- CuAl3 (R-3m), (010) surface, 4.2 Å film: PBEsol calculated band gap 0.00 eV
- H4CdZnO4 (P2/m): LDA mean electron effective mass 0.32 electron masses
- 3C-SiC, (110) slab, 7.7 Å film, hydrogen-capped: PBE0@PBE calculated smallest direct gap 3.790 eV [expt.: bulk SiC (3C, F-43m): smallest direct gap 5.8 eV (X5v-X1c critical point transition, assigned with band calculation, reflectivity)]
- In3SrLiP4 (P-43m): PBE+D3 formation energy -0.50 eV per atom
- CuCaP (P63/mmc), (11-20) slab, 6.0 Å film: PBE ionization potential 4.16 eV
- CoNiGeSi (P21), (100) surface, 4.5 Å film: PBEsol surface energy 1.60 J/m²
- ZnCdSeTe (P3m1), (11-20) slab, 6.4 Å film: PBEsol mean distance to the nearest neighbour 2.517 Å, distance between the film's outermost nuclei 4.973 Å, shortest distance between two atoms 2.394 Å
- IrPtGe2 (Pmc21): PBE density of states within about 0.2 eV of the Fermi level 0.166 states/eV per atom